[PBEsol on rescaled r2SCAN geometries] Ru2Al3 [I4/mmm], V_Al–He complex, lowest-energy Al site (remark: not checked against measurements): log10 of the vacancy concentration per host atom required to trap 50% of the He at 100 °C = -34.6, log10 of the vacancy concentration per host atom required to trap 50% of the He at 400 °C = -19.5, log10 of the vacancy concentration per host atom required to trap 50% of the He at 800 °C = -12.4